First-principles data

Mn4BeAlB4 (Pmma)
functional: r²SCAN
E_f: -0.36 eV atom⁻¹

BaNb2Co2As4 (P-6m2)
functional: r²SCAN
theoretical density: 6.78 g/cm3
E_compound − E_competing phases: 100 meV atom⁻¹
E_coh: 4.58 eV atom⁻¹
density of states at the Fermi energy: 0.09 per eV per atom

SrFeSi2O6 (I4/m)
functional: r²SCAN+U
theoretical density: 3.76 g/cm3
E_compound − E_competing phases: 77 meV atom⁻¹

ZnNbN (P3m1), no spin
functional: r²SCAN
average volume per atom: 12.6 Å^3/atom